First-principles data

We ran LDA on Ir2CoPt (P4mm, #99) (remark: doubtful) and found that its net spin moment is 0.29 Bohr magnetons per atom.
We ran r²SCAN on tantalum at the niobium position (Ta_Nb) in NbCo4Ni (F-43m, #216) (site fraction 1/4) and found that its a-axis lattice constant is 6.597 angstrom, its doped-site bond distance d_avg, averaged over the 16 nearest neighbours is 2.759 angstrom and its lattice volume change on a per-atom basis is -0.185 %.
When the (110) ordered Zr0.75Ti0.25Rh surface (P4/mmm, #123) (film 4.4 angstroms in thickness) is calculated with r²SCAN (remark: doubtful), the density of states N(E) averaged over approximately EF ± 0.2 eV is 0.805 states/eV per atom.
When gallium at the silicon position (Ga_Si) in SiO2 (I-42d, #122) (site fraction 1/16) is calculated with HSE06, the theoretical largest eigenvalue gap in the neighborhood of the Fermi level is 6.692 eV, the theoretical energy gap between occupied and unoccupied states is 0.337 eV, the total spin moment per cell is 1 μB and the maximum spin magnetic moment on a single atom is 0.160 μB. When undoped SiO2 (amorphous) is measured, the band gap is 8.9 eV (approximate).